Simulation summary

| Formula | Space group | Case | Theory | Result |
|---|---|---|---|---|
| monoclinic ordered Sn0.25Ge0.5Si0.25O2 | No. 5 | - | DFT (PBE) | electron effective mass 0.56 electron masses |
| trigonal CdGe2I6 | No. 164 | +0.75% [11-20]/[1-100] shear strain | DFT-LDA | hole mass (harmonic mean over directions) 0.985 m_e; energy relative to the unstrained cell 0.095 meV/atom; shear stress 0.122 GPa |